Computed values

GeSi3O8 [C2/m], +1% biaxial strain in the (010) plane by r2SCAN → length of lattice vector a 8.551 angstrom, b-axis length 5.426 angstrom, lattice parameter c 4.287 angstrom, ρ 4.757 g/cm³, mean distance to the closest neighbouring atom 1.773 angstrom, minimum distance from Ge to its nearest neighbors 1.853 angstrom
CoNi2Cu2 [R3m], at 15 GPa by PBEsol → density of electronic states g(E) within roughly 0.2 eV on either side of the Fermi level 0.895 states/eV per atom, spin polarisation of the electronic states near the Fermi level -50.56 %, maximum atom-resolved spin moment 1.531 μB
SrCoNO₂ [P4/mmm, tetragonal] by PET-OMat-S (machine-learned potential) → atomic volume 11.7 Å3/atom
Hf₂W [Cmmm, orthorhombic] by PBE → density of electronic states g(E) within roughly 0.2 eV on either side of the Fermi level 1.305 states/eV per atom
Sr₂HfPbO₆ [Fm-3m, cubic] by optB88-vdW → orientationally averaged effective hole mass (harmonic average) 1.295 mₑ
tetragonal titanium hydride by SevenNet-l3i5 (machine-learned potential) → Voigt–Reuss–Hill shear modulus 28.38 GPa, Young's modulus (Voigt–Reuss–Hill average) 80.39 GPa, C11 237.6 GPa, C12 136.2 GPa, C13 149.8 GPa, C33 153.0 GPa
Li₂NbBiO₆ [R3, rhombohedral] by PBEsol → atomic volume 11.8 Å3/atom
Hf2Ni3Si4 [Cmce], +2% biaxial strain in the (001) plane by MACE-MPA-0 (machine-learned potential) → atomic volume 13.9 Å3/atom